DFT results

We ran one-shot HSE06 on r²SCAN+rVV10 orbitals and geometries on a free-standing (001) film of 6 cation layers cut from polar orthorhombic (Pca21) HfO2 (polar axis c, 1×2 cell, with 2 × (OH⁻ added on the positive face and H⁺ added on the negative face), doped with 1 Ti for Hf per 52 Å² cell, dopants in the outermost cation layer at the polarization's positive face) (remark: the same calculation in r2SCAN+rVV10 missed its lab check) and found that its ΔE_seg(Ti) referenced to the slab centre (favourable if < 0) is -0.995 eV per Ti.
When an unsupported 6-cation-layer Hf0.5Zr0.5O2 (-111) slab cleaved from the monoclinic P21/c phase (Hf and Zr in alternate planes, bare, doped with 1 Ti for Hf per 44 Å² cell, dopants in the second cation layer) is calculated with one-shot HSE06 on r²SCAN+rVV10 orbitals and geometries (remark: the same calculation in r2SCAN+rVV10 missed its lab check), the ΔE_seg(Ti) referenced to the slab centre (favourable if < 0) is 0.015 eV per Ti.
We ran PBEsol on r²SCAN+rVV10 geometries on an unsupported 6-cation-layer ZrO2 (-111) slab cleaved from the monoclinic P21/c phase (bare, doped with 1 Ti for Zr per 44 Å² cell, dopants in the second cation layer) (remark: the same calculation in r2SCAN+rVV10 missed its lab check) and found that its ΔE_seg(Ti) referenced to the slab centre (favourable if < 0) is 0.009 eV per Ti.